Simulation summary

Q: What does DFT-r2SCAN give for a Zn atom (bonded to 5 O; to 4 O without the defect; 2.09 Å from the defect) at an O vacancy (charge +2; the missing O was bonded to 1 In and 3 Zn; nearest metals Zn at 2.1 Å, In at 2.2 Å, Zn at 2.3 Å, Zn at 2.4 Å and In at 3.4 Å) in non-crystalline In-Zn oxide of metal composition In:Zn = 1:3 (remark: not checked against measurements; a learned potential made the glass; includes a lasting rearrangement of the glass; without the cell's charged background, about 0.2 eV higher per unit of positive charge; with the core hole its sign may differ)?
A: The Zn 1s XPS binding energy shift (initial-state approximation) referenced to the mean of all Zn sites in the defect-free film is -0.08 eV and the initial-state contribution to the Zn 1s binding energy shift, referenced to the same atom with no defect present is 0.16 eV.

Task: estimate the DFT-r2SCAN result for a Zn atom (bonded to 4 O; 3.89 Å from the defect) (the lower in shift of 2 such) at interstitial H (charge +1; as a hydroxyl; nearest metals Zn at 2.6 Å, Zn at 2.7 Å, Zn at 2.8 Å, Zn at 3.0 Å and Zn at 3.0 Å) in non-crystalline Ga-Zn oxide of metal composition Ga:Zn = 1:5 (remark: not checked against measurements; a learned potential made the glass; includes a lasting rearrangement of the glass; without the cell's charged background, about 0.2 eV higher per unit of positive charge; with the core hole its sign may differ).
Answer: Zn 1s XPS binding energy shift (initial-state approximation) referenced to the mean of all Zn sites in the defect-free film -0.26 eV and initial-state contribution to the Zn 1s binding energy shift, referenced to the same atom with no defect present -0.07 eV